Computed values

According to r2SCAN+U, Li2 Mn3 O8 Rb3 (P2) has a calculated band gap of 0.94 eV.